At the r2SCAN level, GaAl5P5As [Cm] (-1% biaxial strain in the (001) plane) shows an energy relative to the unstrained cell of 2.477 meV/atom and a mean in-plane stress, positive in tension of -1.917 GPa. According to r2SCAN, Hf3N4 [C2/m] (-2.25% biaxial strain in the (001) plane, other dimensions held) has an energy relative to the unstrained cell of 21.53 meV/atom and a mean in-plane stress, positive in tension of -12.28 GPa.